Simulation summary

Compound; Space group; System; Functional; Ground-state Bader charge of Al [e]; Change in Al Bader charge relative to the perfect crystal [e]
alpha-aluminium oxide; R-3c; O-site P, charge -1, atom: Al with 5 O at 1.81 to 2.16 Å and 1 P at 2.09 Å, 2.1 Å from the defect; r2SCAN meta-GGA; 2.44; -0.07
aluminium nitride; -; defect pair of interstitial N and interstitial N, charge 0, atom: Al with 6 N at 1.86 to 2.31 Å, 1.9 Å from the defect; r2SCAN meta-GGA; 2.41; 0.01